First-principles data

Formula; System; Theory; Remark; Result
a-Si3N4 with 4.3 NH2/nm² and 4.3 NH/nm²; "reaction [C5HF6O2]* + RuO4 → [C5HF6O2]O2RuO2* at a full inhibitor layer of hexafluoroacetylacetone (enol) (bound by Hhfac + NH2* → C5HO2F6* + NH3; 1.7 per nm²), less one molecule per cell,, 1.16 nm² supercell"; rev-vdW-DF2//r2SCAN+rVV10; "not checked against measurements; its edge-sharing tetrahedra may be unusually reactive; one patch of a glass that a learned potential made; the slab has a lower form"; "transition-state energy (relative to the separated reactants) 0.02 eV; activation barrier (from the adsorbed state) 0.66 eV; reaction energy (from the separated reactants to the adsorbed products) -1.08 eV"
dissociation of adsorbed SiBrN(CH3)2 into SiN(CH3)2* and Br* on Si-terminated t-MoSi2(112) (tetragonal); -; harmonic transition-state theory on rev-vdW-DF2; this method missed its lab check on barriers; "log10 of the forward rate constant in s⁻¹ (200 °C) 9.7; log10 of the forward rate constant in s⁻¹ (300 °C) 10.2; log10 of the forward rate constant in s⁻¹ (400 °C) 10.5; log10 of the backward rate constant in s⁻¹ (300 °C, per site at unit coverages) 8.6"